{"formula": "slab model of the monoclinic HfO₂ (001) surface (P21/c, free-standing, 8 cation layers)", "case": "with 2 × (O replaced by 2 F) on each face per 26 Å² cell", "xc": "HSE06 on r2SCAN+rVV10 geometries", "remark": "not checked against measurements; the k-mesh can miss a band edge", "electron affinity (EA) based on the bulk conduction band edge, averaged over the top and bottom surfaces [eV]": 4.68}
{"formula": "a-SiO₂", "case": "one H2O molecule, at one cell's bottleneck, centred 2.48 Å from the nearest atom of the undisturbed glass, closest contact H to O 1.86 Å, at the transition state", "xc": "r2SCAN+rVV10", "remark": "a learned potential made the glass; the gas only turns or shifts at the saddle; the barrier is only a lower bound for its path; one of the path's saddles is unconfirmed, so the barrier may be too low; the top is approximate, as no saddle converged", "overall charge on the molecule by Bader partitioning [e]": 0.00, "length of the molecule's longest bond [angstrom]": 0.968, "largest single-atom displacement of the glass network [angstrom]": 0.25, "strain energy E_strain of the host glass [eV]": 0.09}
{"formula": "the reaction SiHCl2* → SiHCl* + Cl* on Mo(321)", "xc": "harmonic transition-state theory on RPBE//rev-vdW-DF2", "log10(kf/s⁻¹) at 200 °C": 12.2, "log10(kf/s⁻¹) at 300 °C": 12.3, "log10(kf/s⁻¹) at 400 °C": 12.4, "300 °C reverse rate constant per site at unit coverages, log10(k/s⁻¹)": 1.1}
{"formula": "As_Si in CoSi(100) (Co/Si-terminated, site depth 4.4 Å)", "xc": "BEEF-vdW on rescaled rev-vdW-DF2 geometries", "remark": "the same calculation in rev-vdW-DF2 missed its lab check on pure metals; the clean slab may be magnetic", "substitutional impurity formation energy (μ_As set by gaseous AsH₃ minus 3/2 H₂, μ_Si by bulk solid Si) [eV]": 0.77}